Computed values

formula, symmetry, case, method, remark, calculated smallest direct gap [eV]
In2Al4As5Bi, P3m1, -0.75% biaxial strain in the (0001) plane, OFR2, doubtful: the gap is so narrow that the bands may be crossed or inverted, 0.035